Calculated properties

[r²SCAN+rVV10] clean GaAs(110) surface, etch step *AsH + HCl(g) → Cl (on 1 Ga) + *AsH-H (HCl splitting its H-Cl bond; once the site has reacted with 1 HCl), 1.35 nm² cell: As-H distance at the transition state (a bond that the reaction forms) = 1.75 Å, Cl-H distance at the transition state (a bond that the reaction breaks) = 1.67 Å, lower bound on the transition state's imaginary frequency = 506 cm-1